Calculated properties

revPBE gives tetragonal MnCs2H5F (I4mm) (remark: doubtful: it includes the strain energy of another functional's geometry) an energy relative to the composition-weighted average of Cs2MnF6 and Cs2MnH6 in their Fm-3m forms of -19.10 meV per atom.